Computed values

Formula; Symmetry; Theory; Remark; Result
orthorhombic YVO₃; Pnma, No. 62; r2SCAN+U; -; "ΔG(*OH) -0.79 eV; reaction free energy of the OH* → O* step 0.26 eV"
rhombohedral Sn₃Se₄(0001) slab; R3̄m, No. 166; r2SCAN; on (0001), C nearest to Sn, O to Se and Sn; "r2SCAN E_act for surface dissociation of CO₂ (gas-phase initial state) 3.659 eV; TS energy for CO₂ bond scission calculated with the r2SCAN meta-GGA 3.66 eV"